[PBE] TlCuO (No. 47): heat of formation = -0.39 eV/atom
[rev-vdW-DF2] GeSc3SbSe7 (No. 156): calculated energy band gap = 0.45 eV